Q: What does HISS give for missing O atom with F added, near the boundary of amorphous Al2O3 on amorphous SiO2 (2.6 Å into the a-Al2O3 from interface 1) (remark: one site in one model; a metastable level in HSE06; the glass itself may hold the carrier; the same calculation in HSE06 missed its lab check)?
A: The transition level above valence band of amorphous Al2O3 (+1/0) is 5.87 eV.